Computed values

monoclinic SnTa$_{2}$O$_{6}$ (C2/c), Ta self-interstitial (Ta$_\text{i}$)
functional: r2SCAN with HSE06 band edges
(+3/+1) CTL above the VBM: 2.39 eV
(+3/+1) CTL below the CBM: 0.65 eV
(+1/0) CTL above the VBM: 2.41 eV
(+1/0) CTL below the CBM: 0.62 eV